Simulation summary

Ba₅ZnCd₅ (Amm2, no. 38) / r2SCAN / d_max from Zn to its first coordination shell 2.840 angstrom
Pb5ZnSe6 (C2/m), +2% uniaxial strain along [001] / r2SCAN / d_max from Zn to its first coordination shell 2.442 angstrom / mean transverse strain ε_trans -0.552 %
Mn₆ZnSn (Pm, no. 6), under 8 GPa pressure / PBEsol / d_max from Zn to its first coordination shell 2.652 angstrom / dilatation ΔV/V -5.255 %
Cu₃AuAg₂Zn₈ (Pm, no. 6), under 2.5 GPa pressure / r2SCAN (remark: doubtful: the cell's symmetry or starting geometry may have kept it from a lower structure) / d_max from Zn to its first coordination shell 3.113 angstrom / dilatation ΔV/V -5.367 %
Sr₂AuZn (P2₁/m, no. 11), +1.5% (001) biaxial strain / r2SCAN / d_max from Zn to its first coordination shell 2.712 angstrom / strain perpendicular to the (001) plane -1.860 %
MgZn₃STe₃ (Amm2, no. 38), +2% [100] uniaxial strain / HSE06 / d_max from Zn to its first coordination shell 2.694 angstrom / mean transverse strain ε_trans -0.566 %
Sc₂Au₂Zn₃ (C2/m, no. 12), -2.4% (100) biaxial strain / r2SCAN / d_max from Zn to its first coordination shell 2.674 angstrom / strain perpendicular to the (100) plane 2.920 %
LaZn₂ (Imma, no. 74) / PBEsol / d_max from Zn to its first coordination shell 2.753 angstrom